crystal & symmetry & functional & shear elastic modulus [GPa] & E-modulus [GPa] \\
\hline
Y2O2Se & I4/mmm, #139 & r²SCAN+rVV10 & 33 & 89 \\